Simulation summary

At the r²SCAN+rVV10 level, AlMe2Cl adsorbed on fluorinated rutile SnO2(110), with 4.7 terminal F and 4.7 bridging F per nm² (coverage 0.78 per nm², reacted: its Al on 2 F, rearranged, and in the adsorbate 1 Al-C bond opened and 1 C-C bond formed) (remark: not checked against measurements; electrons probably enter the slab's conduction band, so it's sensitive to the cell and method; depends on the slab's thickness) shows a reactive adsorption energy (against half a free [AlMe2Cl]2 molecule) of -2.43 eV.

At the PBEsol level, the solute element Bi at the (111)-oriented free surface of Cu [No. 225] (unreconstructed, with the A step (close-packed, with a square microfacet), on the vicinal (557) surface with terraces 12.4 Å wide, one Bi per 7.6 Å of step, with Bi as an adatom on the terrace, in an fcc hollow) shows a z − z(unrelaxed terrace) of 2.04 Å and a minimum Bi-Cu distance of 2.59 Å.